DFT results

[r2SCAN meta-GGA] La3Ag2Ga4 [C2/m]: elastic constant (C11) = 114 GPa, elastic constant (C12) = 46.3 GPa, elastic constant (C13) = 36.8 GPa, elastic constant (C22) = 134 GPa, elastic constant (C23) = 44.5 GPa, elastic constant (C33) = 110 GPa
[r²SCAN+rVV10] Ba3AlSe4Cl [Pnma]: elastic constant (C44) = 23.3 GPa, elastic constant (C55) = 16.3 GPa, elastic constant (C66) = 13.6 GPa
[r2SCAN meta-GGA] HoIrSi [Pnma]: elastic constant (C11) = 267 GPa, elastic constant (C12) = 83.4 GPa, elastic constant (C13) = 126 GPa, elastic constant (C22) = 271 GPa, elastic constant (C23) = 131 GPa, elastic constant (C33) = 210 GPa
[r2SCAN meta-GGA] Er2SiO4S [Cmce]: elastic constant (C44) = 66.2 GPa, elastic constant (C55) = 59.9 GPa, elastic constant (C66) = 56.4 GPa
[r²SCAN+rVV10] AgAlP2S6 [C2]: elastic constant (C46) = -1.2 GPa
[r²SCAN+rVV10] Cu4HfTe4 [I-42m]: elastic constant (C11) = 86.0 GPa, elastic constant (C12) = 43.3 GPa, elastic constant (C13) = 46.1 GPa, elastic constant (C33) = 97.1 GPa, elastic constant (C44) = 33.3 GPa, elastic constant (C66) = 40.3 GPa
[r2SCAN meta-GGA] Sr5Mg [C2/m]: elastic constant (C44) = 11.1 GPa, elastic constant (C55) = 7.9 GPa, elastic constant (C66) = 8.8 GPa, elastic constant (C15) = -3.6 GPa, elastic constant (C25) = -2.6 GPa, elastic constant (C35) = 4.5 GPa
[r²SCAN+rVV10] C16H12Cl2HgN4O2 [P-1]: elastic constant (C44) = 10.4 GPa, elastic constant (C55) = 8.1 GPa, elastic constant (C66) = 5.6 GPa, elastic constant (C14) = 2.9 GPa, elastic constant (C15) = -1.7 GPa, elastic constant (C16) = 0.2 GPa
[r2SCAN meta-GGA] Y5ScZn4 [Pmmm]: elastic constant (C44) = 49.3 GPa, elastic constant (C55) = 49.0 GPa, elastic constant (C66) = 43.5 GPa
[r²SCAN+rVV10] potassium amide [P2_1/m]: elastic constant (C11) = 40.8 GPa, elastic constant (C12) = 14.6 GPa, elastic constant (C13) = 10.9 GPa, elastic constant (C22) = 38.9 GPa, elastic constant (C23) = 7.8 GPa, elastic constant (C33) = 43.8 GPa
[r2SCAN meta-GGA] SrMgPt2Ga4 [Amm2]: elastic constant (C44) = 28.5 GPa, elastic constant (C55) = 35.2 GPa, elastic constant (C66) = 64.2 GPa
[r2SCAN meta-GGA] CuAu6Al2 [Fmmm]: elastic constant (C11) = 187 GPa, elastic constant (C12) = 141 GPa, elastic constant (C13) = 112 GPa, elastic constant (C22) = 149 GPa, elastic constant (C23) = 139 GPa, elastic constant (C33) = 183 GPa
[r2SCAN meta-GGA] La4Ni3Pb4 [R3]: elastic constant (C15) = -4.5 GPa
[r2SCAN meta-GGA] Rh4ZnSi2 [P4/mmm]: elastic constant (C11) = 360 GPa, elastic constant (C12) = 174 GPa, elastic constant (C13) = 144 GPa, elastic constant (C33) = 414 GPa, elastic constant (C44) = 78.5 GPa, elastic constant (C66) = 128 GPa
[r2SCAN meta-GGA] Mg8RhAg2 [Immm]: elastic constant (C44) = 51.4 GPa, elastic constant (C55) = 45.2 GPa, elastic constant (C66) = 31.5 GPa
[r²SCAN+U] Sr3Ti2NbO9 [P-3m1]: elastic constant (C11) = 330 GPa, elastic constant (C12) = 110 GPa, elastic constant (C13) = 118 GPa, elastic constant (C33) = 322 GPa, elastic constant (C44) = 118 GPa, elastic constant (C14) = -10.7 GPa
[r²SCAN+rVV10] La6GeAs2Te3 [C2/m]: elastic constant (C46) = -9.9 GPa
[r²SCAN+U] NiPt3O6 [Cmmm]: elastic constant (C44) = 30.7 GPa, elastic constant (C55) = 68.9 GPa, elastic constant (C66) = 102 GPa
[r2SCAN meta-GGA] Sn4SbAs5 [I4/mmm]: elastic constant (C11) = 122 GPa, elastic constant (C12) = 65.7 GPa, elastic constant (C13) = 26.9 GPa, elastic constant (C33) = 164 GPa, elastic constant (C44) = 29.6 GPa, elastic constant (C66) = 64.3 GPa
[r2SCAN meta-GGA] sulvanite Cu3VS4: elastic constant (C11) = 101 GPa, elastic constant (C12) = 19.8 GPa, elastic constant (C44) = 21.7 GPa
[r²SCAN+rVV10] NH4VO2(HPO4) [Pca2_1]: elastic constant (C44) = 19.0 GPa, elastic constant (C55) = 10.9 GPa, elastic constant (C66) = 11.4 GPa
[r2SCAN meta-GGA] MgGa6Sn [P4/mmm] (remark: elastically unstable): elastic constant (C11) = 76.8 GPa, elastic constant (C12) = 46.4 GPa, elastic constant (C13) = 47.0 GPa, elastic constant (C33) = 68.0 GPa, elastic constant (C44) = -3.3 GPa, elastic constant (C66) = 20.7 GPa
[r2SCAN meta-GGA] La2P4O13 [C2/c]: elastic constant (C44) = 30.5 GPa, elastic constant (C55) = 33.6 GPa, elastic constant (C66) = 33.3 GPa, elastic constant (C15) = -2.7 GPa, elastic constant (C25) = -12.0 GPa, elastic constant (C35) = -27.1 GPa
[r2SCAN meta-GGA] SrMg11Rh [C2/m]: elastic constant (C46) = 0.5 GPa
[r²SCAN+rVV10] BaHfSe2S [P4/mmm]: elastic constant (C11) = 144 GPa, elastic constant (C12) = 31.9 GPa, elastic constant (C13) = 38.0 GPa, elastic constant (C33) = 165 GPa, elastic constant (C44) = 35.8 GPa, elastic constant (C66) = 29.1 GPa
[r2SCAN meta-GGA] CrRhPd6 [P4/mmm]: elastic constant (C11) = 298 GPa, elastic constant (C12) = 95.3 GPa, elastic constant (C13) = 152 GPa, elastic constant (C33) = 233 GPa, elastic constant (C44) = 93.7 GPa, elastic constant (C66) = 37.8 GPa
[r2SCAN meta-GGA] La3MgPt [C2/m]: elastic constant (C44) = 13.6 GPa, elastic constant (C55) = 18.5 GPa, elastic constant (C66) = 1.6 GPa, elastic constant (C15) = -6.0 GPa, elastic constant (C25) = -1.8 GPa, elastic constant (C35) = 0.4 GPa
[r²SCAN+rVV10] K2Nb3Cl9 [C2/m]: elastic constant (C44) = -0.3 GPa, elastic constant (C55) = 9.2 GPa, elastic constant (C66) = 6.0 GPa, elastic constant (C15) = 2.6 GPa, elastic constant (C25) = -1.5 GPa, elastic constant (C35) = 1.0 GPa
[r2SCAN meta-GGA] SrSi6 [Cmcm]: elastic constant (C44) = 48.0 GPa, elastic constant (C55) = 65.9 GPa, elastic constant (C66) = 60.9 GPa
[r2SCAN meta-GGA] Ca3Si3O8(OH)2 [P-1]: elastic constant (C11) = 172 GPa, elastic constant (C12) = 26.4 GPa, elastic constant (C13) = 56.0 GPa, elastic constant (C22) = 152 GPa, elastic constant (C23) = 42.4 GPa, elastic constant (C33) = 190 GPa
[r2SCAN meta-GGA] Sr4Ga(CN2)N3 [P2_1/c]: elastic constant (C11) = 139 GPa, elastic constant (C12) = 38.9 GPa, elastic constant (C13) = 44.4 GPa, elastic constant (C22) = 114 GPa, elastic constant (C23) = 48.4 GPa, elastic constant (C33) = 109 GPa
[r²SCAN+rVV10] BaAu4As2 [C2/m] (remark: elastically unstable): elastic constant (C11) = 104 GPa, elastic constant (C12) = 24.6 GPa, elastic constant (C13) = 45.5 GPa, elastic constant (C22) = 83.2 GPa, elastic constant (C23) = 38.3 GPa, elastic constant (C33) = 81.0 GPa